Computed values

| formula | symmetry | theory | occupation n_3d per Ni atom | mean energy of the filled nickel 3d states measured from the Fermi level [eV] | occupation n_4s per Ge atom | mean energy of the filled germanium 4s states measured from the Fermi level [eV] | occupation n_4p per Ge atom | mean energy of the filled germanium 4p states measured from the Fermi level [eV] |
|---|---|---|---|---|---|---|---|---|
| BaGe4LaNi2 | Amm2, orthorhombic | r²SCAN | 8.9 | -1.92 | 1.5 | -8.44 | 3.0 | -2.71 |